| crystal | space group | method | quadrupole coupling size (Co) [MHz] | highest NQR line (Co) [MHz] |
|---|---|---|---|---|
| Ba2CoBr6 | P21/c | r²SCAN+U+rVV10 | 81.9 | 17.5 |